Simulation summary

When Ga1 Ni3 [I4/mmm] is calculated with RPA@PBEsol (remark: doubtful: it includes the strain energy of another functional's geometry), the energy of formation is -0.29 eV per atom.

We ran r²SCAN on HfTaWN3 [P3m1] and found that its calculated band gap is 0.00 eV.

When Fe2 Hf1 Mg4 Rh8 Zr1 [I4/mmm] is calculated with MS-B86bl (remark: doubtful: it includes the strain energy of another functional's geometry), the energy of formation is -0.59 eV per atom.

When NbO (niobium(II) oxide) [Pm-3m] is calculated with OFR2, the density of states within about 0.2 eV of the Fermi level is 0.359 states/eV per atom.

When SrBa3Au4 [P3m1] is calculated with HSE (remark: without LO-TO splitting), the top optical phonon is 111 cm⁻¹.

When Ge4 Ni2 Ta1 Zr1 [P4mm] ([001]–[100] shear strain: +3.6%) is calculated with mBEEF, the density of states within about 0.2 eV of the Fermi level is 0.746 states/eV per atom.

When Ca2 In1 La1 S4 [P2/m] is calculated with rev-vdW-DF2, the volume is 25.2 Å³ per atom.

We ran r²SCAN on Cs2Hg2Te3 [C2/m] and found that its energy of formation is -0.69 eV per atom.

We ran GGA-PBEsol on Cs1 F6 Tc1 [R-3m] (biaxially strained by -1.5% in the (0001) plane) and found that its volume is 17.8 Å³ per atom.

When Ag1 Hf1 Mg1 Nb1 [P4mm] is calculated with HSE, the calculated band gap is 0.00 eV.

When Ba2Pt2Pd2Sb3 [I-4m2] is calculated with MS2, the density of states within about 0.2 eV of the Fermi level is 0.435 states/eV per atom.

We ran LAK on cubic Pt3Al (biaxially strained by +1.6% in the (110) plane, cell otherwise fixed) and found that its calculated band gap is 0.00 eV.

When Al1 Au1 La1 [C2/m] is calculated with AM05 (remark: doubtful: it includes the strain energy of another functional's geometry), the energy of formation is -0.59 eV per atom.

We ran HSE on Mn2 Mo1 Ni1 O6 [R3] (under an applied pressure of 2 GPa) (remark: doubtful) and found that its calculated band gap is 0.00 eV.

We ran HSE on CoCN2 (cobalt cyanamide) [P6_3/mmc] and found that its bulk modulus is 176 GPa.

When Mg2RuAl [P63/mmc] is calculated with GGA-PBEsol, the volume is 17.4 Å³ per atom.